Compound & Case & Theory & Result \\
\hline
post-reaction complex of the ligand exchange Ga(CH3)2F + Al(CH3)3 → Ga(CH3)3 + Al(CH3)2F in the gas phase & S = 0 & ωB97X-D3(BJ) & distance between the Ga and F atoms whose bond is broken in the reaction 2.02 Å; Ga–F Mayer BO (bond cleaved in the reaction) 0.36; distance between the Al and C atoms whose bond is broken in the reaction 2.18 Å; Al–C Mayer BO (bond cleaved in the reaction) 0.54; r_Ga–C (bond formed during the reaction) 2.14 Å; Ga-C MBO (bond formed on reaction) 0.61 \\
GaF3 + SiCl3 → GaF2 + SiCl3F TS (abstraction, gas phase) & via the spin-doublet route & ωB97X-D3(BJ) & d(Ga–F) of the breaking bond 1.83 Å; Mayer bond index of the breaking Ga···F bond 0.73; length of the forming Si–F bond 2.28 Å; forming-bond Si-F Mayer BO 0.27 \\
the transition state of the gas-phase protolysis GaF3 + CH3SH → Ga(CH3S)F2 + HF & singlet path & ωB97X-D3(BJ) & d(Ga–F) of the breaking bond 1.96 Å; Mayer bond index of the breaking Ga···F bond 0.52; d(H–S) of the breaking bond 1.64 Å; Mayer bond index of the breaking H···S bond 0.51; length of the forming Ga–S bond 2.28 Å; forming-bond Ga-S Mayer BO 0.83 \\